tetragonal ordered Ag$_{2}$Te$_{0.5}$S$_{2.5}$ in I4/m, #87 by HSE06 hybrid DFT (remark: doubtful: it includes the strain energy of another functional's geometry) -> formation energy 0.1 eV/atom
tetragonal RuOs$_{3}$Ta$_{12}$ in I4/mmm, #139 by r2SCAN meta-GGA -> formation energy -0.3 eV/atom
Ba3In2As3P in Cm by SevenNet-0 (machine-learned potential) -> formation energy -0.8 eV/atom
trigonal MnLiCs$_{2}$H$_{6}$ in P$\bar{3}$m1, #164 by DFT (PBEsol) -> formation energy -0.2 eV/atom